Computed values

compound & symmetry & functional & result \\
\hline
Al$_3$InPAsSb$_2$ & Cm & MACE-MPA-0 (machine-learned potential) & shear modulus (Hill average) 27.40 GPa; Young's modulus (Hill average) 71.21 GPa; highest zone-centre vibration of the computed cell 367.1 cm⁻¹; energy of mixing from In4PAsSb2 and Al4PAsSb2 in the I-42m structure 4.573 meV/atom; Poisson's ratio (Hill average) 0.300; Vickers hardness (empirical estimate) 4.137 GPa \\
yttrium gallium antimonide Y$_2$GaSb$_4$ & P-4m2 & PET-OMAD-S (machine-learned potential) & shear modulus (Hill average) 29.21 GPa; Young's modulus (Hill average) 74.96 GPa; elastic constant C11 102.9 GPa; elastic constant C12 53.74 GPa; elastic constant C13 44.36 GPa; elastic constant C33 58.16 GPa \\